## Tl3AsS3 [R3m]
r2SCAN+rVV10 results
density: 7.05 g/cm³
energy above competing phases: -26 meV/atom
cohesive energy: 3.16 eV/atom
experimental value: density 7.04 g/cm³ (ellisite, X-ray density, X-ray diffraction)

## Al2O3: α-Al2O3 with 1 Hf added, and 1 Al and 2 O removed, in charge state +1, structure 455f3f
PBEsol results
energy from the start: -0.01 eV